When the gas-phase dissociative electron attachment e⁻ + ZnCl(dmp) → ZnCl + dmp⁻ (dmp: 3-dimethylaminopropyl) is calculated with r2SCAN-D4//ωB97X-D3(BJ) (remark: not checked against measurements), the reaction threshold energy from thermochemistry at 0 K is 3.51 eV.
We ran LAK on r2SCAN geometries on an In atom (bonded to 5 O at 2.10 to 2.28 Å) in amorphous InGaZnO4 of low density (5.53 g/cm³) (defect-free, quenched sample 5) (remark: such values missed their lab check, which had only other elements; a learned potential made the glass) and found that its indium-115 quadrupolar coupling C_Q is -185 MHz.
When carbon-site silver in 3C-SiC (charge +3) is calculated with PBEsol (partly with r2SCAN force constants) + T-matrix (remark: not checked against measurements; the defect's scattering is probably a little low; a weak resonance can come from the cell's size; from a small supercell, whose images affect the defect strongly), the frequency of resonant phonon scattering is 2.1 THz.
We ran RPBE//rev-vdW-DF2 on the elementary step CH2CNCH* → CHCNCH* + H* at the Al/Ir-terminated (110) surface of IrAl and found that its forward activation barrier from the adsorbed reactant is 0.58 eV.